DFT results

formula  space group  system  method  remark  result
NbNCl2  C2/m  -  hybrid DFT (HSE06)  -  calculated minimum direct band gap 2.89 eV; calculated band gap including spin-orbit coupling 2.70 eV
BaSrSn₂S₄  Pc  -  r2SCANh  -  calculated minimum direct band gap 2.43 eV; calculated band gap including spin-orbit coupling 2.22 eV; theoretical density 4.36 g/cc; energy relative to competing phases 6 meV atom⁻¹
zircon-type tantalum borate  -  -  hybrid DFT (HSE06)  without LO-TO splitting  highest phonon wavenumber at q = 0 (without LO–TO splitting) 1014 1/cm
Mn2Co2PtSb2  P-4m2  -  DFT (r2SCAN)  -  volume 16.3 Å³/atom
Ag2Cd2Be2AlBS8  P-4  Pd on Ag's site  the study of a defect (r2SCAN+rVV10, against HSE06's band edges)  -  defect formation energy at mid-gap under the most favorable growth conditions 1.10 eV
(202̄1) Ti₂AlN surface  P6₃/mmc  -  DFT (r2SCAN)  -  surface energy σ 2.00 J m⁻²
ZnGa2SnN4  Pmn21  (001) surface  DFT (r2SCAN)  may be polar  surface energy σ 1.87 J m⁻²
Ni3Ga2Si3  R-3m  -  DFT (r2SCAN)  -  theoretical density 6.37 g/cc; energy relative to competing phases 48 meV atom⁻¹; E_coh per atom 4.56 eV per atom; density of states at the Fermi energy 0.18 per eV per atom
PdSi₉  R3̄m  element: Pd  DFT (PBEsol)  -  surface energy γ of the lowest-energy face in its most stable termination 1.25 J m⁻²; Φ (lowest-energy face, lowest-energy termination) 4.75 eV; proportion of palladium on the lowest-energy crystal face as viewed from above 71 %
CaHgCdF6  P-6  interstitial H  the study of a defect in HSE06 (with r2SCAN+rVV10's lattice and size correction)  -  HSE06 formation energy of H_i⁺ at the VBM (H₂ gas reference) -3.07 eV
Sr2BeSb2  Pnma  -  hybrid DFT (HSE06)  -  calculated minimum direct band gap 0.45 eV; calculated band gap including spin-orbit coupling 0.23 eV
Ti₃NbB₄  Amm2  -  DFT (r2SCAN)  -  total magnetic moment per atom 0.00 Bohr magnetons per atom
(100) NaCaBiWO₆ surface  Pna2₁  -  DFT (r2SCAN)  -  surface energy σ 0.36 J m⁻²
Ti₂GeO₆  I4₁/amd  -  HSEsol  -  volume 10.8 Å³/atom
MoPt₃  C2/m  -  DFT (PBEsol)  -  total magnetic moment per atom 0.00 Bohr magnetons per atom
Nd₂SeS₂  Pnma  -  r2SCAN+rVV10  -  shear modulus of elasticity 43 GPa; E-modulus 110 GPa
Ag₅Bi₄S₉  I4/mmm  -  r2SCAN+rVV10  -  compression modulus 73 GPa
(001) NbIr₄Zn₃ surface  C2/m  slab: large  DFT (r2SCAN)  -  meta-GGA (r2SCAN) adsorption energy for *H 0.01 eV
Co₂Ni₅  C2/c  -  DFT (r2SCAN)  -  compression modulus 222 GPa
NiAu₇In  P312  -  DFT (r2SCAN)  -  shear modulus of elasticity 22 GPa; E-modulus 63 GPa
Hg₃W₈S₁₆  P3̄m1  H interstitial (Hᵢ)  a hydrogen-like model (on r2SCAN+rVV10's band mass)  a hydrogen-like estimate  position of the defect's donor level below E_CBM 0.08 eV; deepest defect transition level, from the nearer of the VBM and CBM 0.08 eV
CuMg₂InTe₄  I4̄2m  -  DFT (r2SCAN)  -  shear modulus of elasticity 17 GPa; E-modulus 44 GPa
BaLaAlHfO₆  R3  -  hybrid DFT (HSE06)  -  calculated energy band gap 5.86 eV
Sc₂Zr₆N₉  P3̄1m  -  a learned potential, on a structure that the potential relaxed and DFT didn't  -  MLIP-relaxed volume (no DFT relaxation) 12.31 Å³/atom; E_f (MLIP energy and geometry, not DFT-relaxed) -1.832 eV per atom; MLP-predicted formation energy with respect to competing phases for a structure relaxed by the MLP only, without DFT 58 meV atom⁻¹